Computed values

Sc₂CF₂ (space group No. 164) by mTASK → calculated E_g (direct) 2.401 eV
NaBaLaBr₆ (space group No. 143) by DFT-PBEsol → calculated E_g (direct) 3.257 eV
B₂PAs (space group No. 160), -1.2% isotropic strain within the (101̄0) plane by evGW@r2SCAN → calculated E_g (direct) 3.801 eV
Cs₃SeO₄F (space group No. 140) by DFT-PBEsol → calculated E_g (direct) 4.171 eV
ordered Mg₀.₅Zn₀.₅S (space group No. 115), +1.5% isotropic strain within the (001) plane by DD-r2SCANH → calculated E_g (direct) 4.423 eV
Mg3Sn2ZnO6 (space group P4mm), at 1.5 GPa by HSE06+D3 → calculated E_g (direct) 2.744 eV
Bi₂GeO₅ (space group No. 36), uniaxial [010] strain of -1.2% by DFT-r2SCAN → calculated E_g (direct) 3.141 eV [experiment: Bi2GeO5 (orthorhombic, Cmc21): optical gap = 3.35 eV (powder, nanostructure, from absorption edge near 370 nm, nanosheet microflowers, UV-vis diffuse reflectance)]
NaCa2BiO5 (space group Immm) by DFT-HSE06 → calculated E_g (direct) 3.042 eV
GaAl₅P₆ (space group No. 157), uniaxial [112̄0] strain of +1% by HSE06@PBE → calculated E_g (direct) 2.913 eV
lanthanum arsenate (space group No. 141), -1% isotropic strain within the (001) plane by DFT-PBEsol → calculated E_g (direct) 3.910 eV
In₂Al₂STe₃ (space group No. 156) by HSE06+D3(BJ) → calculated E_g (direct) 1.187 eV
RbKH2I4 (space group I422), +3% uniaxial strain along [100], other dimensions held by DFT-HSE06 → calculated E_g (direct) 4.626 eV, E_strain 1.877 meV atom⁻¹, tension-positive uniaxial stress 0.450 GPa
SrCaZnS3 (space group Cmcm), on the lattice of BaCaZnS3 by HSE12s → calculated E_g (direct) 3.480 eV
orthorhombic AgCNS, uniaxial [001] strain of -1% by evGW0@r2SCAN → calculated E_g (direct) 4.064 eV
PbAg₂C₂O₆ (space group No. 147), keeping the CaAg₂C₂O₆ lattice by DFT-HSE06 → calculated E_g (direct) 4.293 eV
chalcopyrite copper indium telluride by PBEsol0 → calculated E_g (direct) 1.449 eV [experiment: band gap = 0.95 eV (chalcopyrite, 298 K)]